DFT results

formula	case	theory	remark	result
low-density a-InGaZnO4 (5.53 g/cm³) with interstitial H	mean value over samples	HSE06 + transition-state theory with r2SCAN prefactors	a learned potential made the glass; the activation energy is too high, to judge by measurements	log10 of the defect's diffusivity in cm²/s (charge +1, at 100 °C) -19.0; log10 of the defect's diffusivity in cm²/s (charge +1, at 200 °C) -15.3; log10 of the defect's diffusivity in cm²/s (charge +1, at 300 °C) -13.0; log10 of the defect's diffusivity in cm²/s (charge +1, at 400 °C) -11.3
an O vacancy in amorphous In-Ga oxide (In:Ga = 3:1)	180-atom sample no. 7	DD-PBE0 + transition-state theory with r2SCAN prefactors	a learned potential made the glass; not checked against measurements	log10 of the defect's diffusivity in cm²/s (charge +2, at 100 °C) -23.7; log10 of the defect's diffusivity in cm²/s (charge +2, at 200 °C) -19.4; log10 of the defect's diffusivity in cm²/s (charge +2, at 300 °C) -16.6; log10 of the defect's diffusivity in cm²/s (charge +2, at 400 °C) -14.6
vacant O site in amorphous In–Ga–Zn oxide (In:Ga:Zn = 3:1:2)	S3 (168-atom structural model)	HISS + transition-state theory with r2SCAN prefactors	a learned potential made the glass; not checked against measurements; the highest saddle's energy is only estimated; corrected for the glass's own relaxation	log10 of the defect's diffusivity in cm²/s (at 100 °C, Fermi level at the conduction band minimum, with trapping at charge 0) -23.1; log10 of the defect's diffusivity in cm²/s (at 200 °C, Fermi level at the conduction band minimum, with trapping at charge 0) -18.4; log10 of the defect's diffusivity in cm²/s (at 400 °C, Fermi level at the conduction band minimum, with trapping at charge 0) -13.2
O vacancy in a-Ga2O3	S2 (180-atom structural model)	DD-PBE0 + transition-state theory with r2SCAN prefactors	a learned potential made the glass; not checked against measurements	log10 of the defect's diffusivity in cm²/s (at 100 °C, Fermi level at the conduction band minimum, with trapping at charge 0) -48.7; log10 of the defect's diffusivity in cm²/s (at 200 °C, Fermi level at the conduction band minimum, with trapping at charge 0) -38.6; log10 of the defect's diffusivity in cm²/s (at 300 °C, Fermi level at the conduction band minimum, with trapping at charge 0) -32.0; log10 of the defect's diffusivity in cm²/s (at 400 °C, Fermi level at the conduction band minimum, with trapping at charge 0) -27.3
interstitial hydrogen in amorphous gallium zinc oxide (Ga:Zn = 1:1)	S5 (162-atom structural model)	HISS + transition-state theory with r2SCAN prefactors	a learned potential made the glass; the activation energy is too high, to judge by measurements	log10 of the defect's diffusivity in cm²/s (at 100 °C, Fermi level at the conduction band minimum, with trapping at charge -1) -22.5; log10 of the defect's diffusivity in cm²/s (at 200 °C, Fermi level at the conduction band minimum, with trapping at charge -1) -17.9; log10 of the defect's diffusivity in cm²/s (at 300 °C, Fermi level at the conduction band minimum, with trapping at charge -1) -14.8; log10 of the defect's diffusivity in cm²/s (at 400 °C, Fermi level at the conduction band minimum, with trapping at charge -1) -12.6
vacant O site in amorphous In–Ga–Zn oxide (In:Ga:Zn = 4:1:1)	S3 (174-atom structural model)	HISS + transition-state theory with r2SCAN prefactors	a learned potential made the glass; not checked against measurements	log10 of the defect's diffusivity in cm²/s (charge +2, at 100 °C) -14.8; log10 of the defect's diffusivity in cm²/s (charge +2, at 200 °C) -12.0; log10 of the defect's diffusivity in cm²/s (charge +2, at 300 °C) -10.2; log10 of the defect's diffusivity in cm²/s (charge +2, at 400 °C) -9.0
H_i in a-In-Ga-Zn-O (In:Ga:Zn = 1:1:4)	S2 (156-atom structural model)	HISS + transition-state theory with r2SCAN prefactors	a learned potential made the glass; the activation energy is too high, to judge by measurements	log10 of the defect's diffusivity in cm²/s (charge +1, at 100 °C) -20.2; log10 of the defect's diffusivity in cm²/s (charge +1, at 200 °C) -16.1; log10 of the defect's diffusivity in cm²/s (charge +1, at 300 °C) -13.5; log10 of the defect's diffusivity in cm²/s (charge +1, at 400 °C) -11.6
interstitial hydrogen in amorphous indium gallium oxide (In:Ga = 2:1)	S8 (180-atom structural model)	r2SCAN + transition-state theory	a learned potential made the glass; the activation energy is too high, to judge by measurements	log10 of the defect's diffusivity in cm²/s (charge +1, at 100 °C) -19.4; log10 of the defect's diffusivity in cm²/s (charge +1, at 200 °C) -15.6; log10 of the defect's diffusivity in cm²/s (charge +1, at 300 °C) -13.1; log10 of the defect's diffusivity in cm²/s (charge +1, at 400 °C) -11.4
interstitial hydrogen in amorphous indium gallium oxide (In:Ga = 1:5)	S7 (180-atom structural model)	DD-PBE0 + transition-state theory with r2SCAN prefactors	a learned potential made the glass; the activation energy is too high, to judge by measurements	log10 of the defect's diffusivity in cm²/s (charge +1, at 100 °C) -19.4; log10 of the defect's diffusivity in cm²/s (charge +1, at 200 °C) -15.5; log10 of the defect's diffusivity in cm²/s (charge +1, at 300 °C) -12.9; log10 of the defect's diffusivity in cm²/s (charge +1, at 400 °C) -11.1
an O vacancy in amorphous Ga-Zn oxide (Ga:Zn = 1:5)	150-atom sample no. 2	r2SCAN + transition-state theory	a learned potential made the glass; not checked against measurements	log10 of the defect's diffusivity in cm²/s (charge +2, at 100 °C) -24.6; log10 of the defect's diffusivity in cm²/s (charge +2, at 200 °C) -19.6; log10 of the defect's diffusivity in cm²/s (charge +2, at 300 °C) -16.4; log10 of the defect's diffusivity in cm²/s (charge +2, at 400 °C) -14.1
an O vacancy in amorphous In-Zn oxide (In:Zn = 1:2)	156-atom sample no. 2	HSE06 + transition-state theory with r2SCAN prefactors	a learned potential made the glass; not checked against measurements; corrected for the glass's own relaxation	log10 of the defect's diffusivity in cm²/s (charge +2, at 100 °C) -15.9; log10 of the defect's diffusivity in cm²/s (charge +2, at 200 °C) -12.7; log10 of the defect's diffusivity in cm²/s (charge +2, at 300 °C) -10.5; log10 of the defect's diffusivity in cm²/s (charge +2, at 400 °C) -9.1
interstitial H in amorphous In-Zn oxide (In:Zn = 1:3)	153-atom sample no. 2	r2SCAN + transition-state theory	a learned potential made the glass; the activation energy is too high, to judge by measurements	log10 of the defect's diffusivity in cm²/s (charge +1, at 100 °C) -20.4; log10 of the defect's diffusivity in cm²/s (charge +1, at 200 °C) -16.2; log10 of the defect's diffusivity in cm²/s (charge +1, at 300 °C) -13.4; log10 of the defect's diffusivity in cm²/s (charge +1, at 400 °C) -11.5
vacant O site in amorphous In–Ga–Zn oxide (In:Ga:Zn = 1:1:2)	S8 (162-atom structural model)	r2SCAN + transition-state theory	a learned potential made the glass; not checked against measurements; corrected for the glass's own relaxation	log10 of the defect's diffusivity in cm²/s (at 100 °C, Fermi level at the conduction band minimum, with trapping at charge 0) -15.0; log10 of the defect's diffusivity in cm²/s (at 200 °C, Fermi level at the conduction band minimum, with trapping at charge 0) -12.3; log10 of the defect's diffusivity in cm²/s (at 300 °C, Fermi level at the conduction band minimum, with trapping at charge 0) -10.5; log10 of the defect's diffusivity in cm²/s (at 400 °C, Fermi level at the conduction band minimum, with trapping at charge 0) -9.3
interstitial hydrogen in amorphous gallium zinc oxide (Ga:Zn = 5:1)	S6 (174-atom structural model)	DD-PBE0 + transition-state theory with r2SCAN prefactors	a learned potential made the glass; the activation energy is too high, to judge by measurements	log10 of the defect's diffusivity in cm²/s (at 100 °C, Fermi level at the conduction band minimum, with trapping at charge -1) -31.4; log10 of the defect's diffusivity in cm²/s (at 200 °C, Fermi level at the conduction band minimum, with trapping at charge -1) -24.8; log10 of the defect's diffusivity in cm²/s (at 300 °C, Fermi level at the conduction band minimum, with trapping at charge -1) -20.4; log10 of the defect's diffusivity in cm²/s (at 400 °C, Fermi level at the conduction band minimum, with trapping at charge -1) -17.4
vacant O site in amorphous In–Ga–Zn oxide (In:Ga:Zn = 1:4:1)	S1 (174-atom structural model)	DD-PBE0 + transition-state theory with r2SCAN prefactors	a learned potential made the glass; not checked against measurements; corrected for the glass's own relaxation; a lower path may be missing	log10 of the defect's diffusivity in cm²/s (at 100 °C, Fermi level at the conduction band minimum, with trapping at charge 0) -36.9; log10 of the defect's diffusivity in cm²/s (at 200 °C, Fermi level at the conduction band minimum, with trapping at charge 0) -29.6; log10 of the defect's diffusivity in cm²/s (at 300 °C, Fermi level at the conduction band minimum, with trapping at charge 0) -24.8; log10 of the defect's diffusivity in cm²/s (at 400 °C, Fermi level at the conduction band minimum, with trapping at charge 0) -21.5
vacant O site in amorphous In–Ga–Zn oxide (In:Ga:Zn = 2:1:3)	S5 (162-atom structural model)	DD-PBE0 + transition-state theory with r2SCAN prefactors	a learned potential made the glass; not checked against measurements	log10 of the defect's diffusivity in cm²/s (at 100 °C, Fermi level at the conduction band minimum, with trapping at charge 0) -21.8; log10 of the defect's diffusivity in cm²/s (at 200 °C, Fermi level at the conduction band minimum, with trapping at charge 0) -17.7; log10 of the defect's diffusivity in cm²/s (at 300 °C, Fermi level at the conduction band minimum, with trapping at charge 0) -14.9; log10 of the defect's diffusivity in cm²/s (at 400 °C, Fermi level at the conduction band minimum, with trapping at charge 0) -13.0
interstitial H in amorphous In-Ga oxide (In:Ga = 1:1)	mean over samples	r2SCAN + transition-state theory	a learned potential made the glass; the activation energy is too high, to judge by measurements	log10 of the defect's diffusivity in cm²/s (at 100 °C, Fermi level at the conduction band minimum, with trapping at charge -1) -19.5; log10 of the defect's diffusivity in cm²/s (at 200 °C, Fermi level at the conduction band minimum, with trapping at charge -1) -15.7; log10 of the defect's diffusivity in cm²/s (at 300 °C, Fermi level at the conduction band minimum, with trapping at charge -1) -13.1; log10 of the defect's diffusivity in cm²/s (at 400 °C, Fermi level at the conduction band minimum, with trapping at charge -1) -11.4
interstitial H in amorphous Ga-Zn oxide (Ga:Zn = 2:1)	168-atom sample no. 1	HSE06 (relaxed in HSE06) + transition-state theory with r2SCAN prefactors	a learned potential made the glass; the activation energy is too high, to judge by measurements	log10 of the defect's diffusivity in cm²/s (at 100 °C, Fermi level at the conduction band minimum, with trapping at charge -1) -16.8; log10 of the defect's diffusivity in cm²/s (at 200 °C, Fermi level at the conduction band minimum, with trapping at charge -1) -13.4; log10 of the defect's diffusivity in cm²/s (at 300 °C, Fermi level at the conduction band minimum, with trapping at charge -1) -11.3; log10 of the defect's diffusivity in cm²/s (at 400 °C, Fermi level at the conduction band minimum, with trapping at charge -1) -9.8
oxygen vacancy in amorphous gallium–zinc oxide (Ga:Zn atomic ratio 1:2)	S3 (156-atom structural model)	r2SCAN + transition-state theory	a learned potential made the glass; not checked against measurements; corrected for the glass's own relaxation	log10 of the defect's diffusivity in cm²/s (charge +2, at 100 °C) -17.8; log10 of the defect's diffusivity in cm²/s (charge +2, at 200 °C) -14.3; log10 of the defect's diffusivity in cm²/s (charge +2, at 300 °C) -12.1; log10 of the defect's diffusivity in cm²/s (charge +2, at 400 °C) -10.5
vacant O site in amorphous In–Ga–Zn oxide (In:Ga:Zn = 1:3:6)	S1 (154-atom structural model)	HSE06 + transition-state theory with r2SCAN prefactors	a learned potential made the glass; not checked against measurements	log10 of the defect's diffusivity in cm²/s (at 100 °C, Fermi level at the conduction band minimum, with trapping at charge 0) -26.6; log10 of the defect's diffusivity in cm²/s (at 200 °C, Fermi level at the conduction band minimum, with trapping at charge 0) -20.9; log10 of the defect's diffusivity in cm²/s (at 300 °C, Fermi level at the conduction band minimum, with trapping at charge 0) -17.2; log10 of the defect's diffusivity in cm²/s (at 400 °C, Fermi level at the conduction band minimum, with trapping at charge 0) -14.7
H_i in a-In-Ga-Zn-O (In:Ga:Zn = 2:1:1)	mean value over samples	HSE06 + transition-state theory with r2SCAN prefactors	a learned potential made the glass; the activation energy is too high, to judge by measurements	log10 of the defect's diffusivity in cm²/s (charge +1, at 100 °C) -18.6; log10 of the defect's diffusivity in cm²/s (charge +1, at 200 °C) -14.9; log10 of the defect's diffusivity in cm²/s (charge +1, at 300 °C) -12.6; log10 of the defect's diffusivity in cm²/s (charge +1, at 400 °C) -10.9
vacant O site in amorphous In–Ga–Zn oxide (In:Ga:Zn = 1:2:1)	S4 (171-atom structural model)	HISS + transition-state theory with r2SCAN prefactors	a learned potential made the glass; not checked against measurements; corrected for the glass's own relaxation	log10 of the defect's diffusivity in cm²/s (charge +2, at 100 °C) -27.6; log10 of the defect's diffusivity in cm²/s (charge +2, at 200 °C) -22.2; log10 of the defect's diffusivity in cm²/s (charge +2, at 300 °C) -18.6; log10 of the defect's diffusivity in cm²/s (charge +2, at 400 °C) -16.1
oxygen vacancy in amorphous indium–zinc oxide (In:Zn atomic ratio 1:5)	S3 (150-atom structural model)	DD-PBE0 + transition-state theory with r2SCAN prefactors	a learned potential made the glass; not checked against measurements; corrected for the glass's own relaxation; a lower path may be missing	log10 of the defect's diffusivity in cm²/s (charge +2, at 100 °C) -17.3; log10 of the defect's diffusivity in cm²/s (charge +2, at 200 °C) -13.9; log10 of the defect's diffusivity in cm²/s (charge +2, at 300 °C) -11.8; log10 of the defect's diffusivity in cm²/s (charge +2, at 400 °C) -10.3
vacant O site in amorphous In–Ga–Zn oxide (In:Ga:Zn = 2:1:2)	S6 (161-atom structural model)	DD-PBE0 + transition-state theory with r2SCAN prefactors	a learned potential made the glass; not checked against measurements; the highest saddle's energy is only estimated; corrected for the glass's own relaxation	log10 of the defect's diffusivity in cm²/s (charge +2, at 100 °C) -24.0; log10 of the defect's diffusivity in cm²/s (charge +2, at 200 °C) -19.4; log10 of the defect's diffusivity in cm²/s (charge +2, at 300 °C) -16.3; log10 of the defect's diffusivity in cm²/s (charge +2, at 400 °C) -14.2